DFT (PBEsol) run on trigonal ordered Ga0.5Al0.5Sb (P3m1, no. 156), (11-20) surface plane, 4.3 Å thick layer finished: calculated minimum direct band gap = 1.362 eV
DFT (PBEsol) run on rhombohedral ordered Sc0.6In0.2Al0.2N (R3m, no. 160), N-site O (O_N) (site 5 of 5), x_O = 6.67% finished: a = 3.133 angstrom, unit-cell parameter c = 38.46 angstrom, mean dopant–neighbour distance over the 6 closest atoms = 2.281 angstrom, change in cell volume per atom = -0.065 %